First-principles data

1. Li2 Mn1 Ni1 O4 in C2/m: r2SCAN+U net magnetic moment 0.00 μB per atom
2. Br7 Cs3 Sn2 in I4/mmm: DFT-HSE06 calculated band gap 1.30 eV
3. Pb1 S1 Se1 Sn1 in P4/nmm: rev-vdW-DF2 density 6.73 g/cm³, energy above competing phases 22 meV/atom, states at Fermi level 0.01 per eV per atom
4. C2 Cl2 N2 S2 Ti1 in P2/c: r2SCAN+D4 formation energy -0.59 eV per atom